First-principles data

Ba2CaTeO6 (space group Fm-3m), La_Ca, at the chemical potential limit most favorable to the defect by r²SCAN with HSE06 band edges → formation energy (charge +1, Fermi level at VBM) -2.70 eV, formation energy (charge -1, Fermi level at VBM) 6.38 eV